First-principles data

GGA-PBEsol run on AgIn5 (P4/mmm) (remark: without LO-TO splitting) finished: top optical phonon = 116 cm⁻¹
r²SCAN run on NiSnCl6 (R-3) finished: largest spin moment on one atom = 1.579 μB
DFT-LDA run on CaO2 (I4_1/amd) (remark: doubtful) finished: density of states within about 0.2 eV of the Fermi level = 0.284 states/eV per atom
GGA-PBEsol run on CuAl2O4 spinel, uniaxial [001] strain of +1%, laterally clamped finished: density of states within about 0.4 eV of the Fermi level = 0.485 states/eV per atom, spin polarisation near the Fermi level = -69.76 %, largest spin moment on one atom = 0.633 μB, energy relative to the unstrained cell = 0.548 meV/atom, uniaxial stress, positive in tension = 2.364 GPa